Calculated properties

[HSE] zinc-blende BeS (F-43m, No. 216), Be-site Ir, 1 in 27: substitution energy = 4.3 eV
[GGA-PBEsol] Cu6ZnO8 (Fm-3m), Al substituting for Zn, 1 in 4: substitution energy = -3.8 eV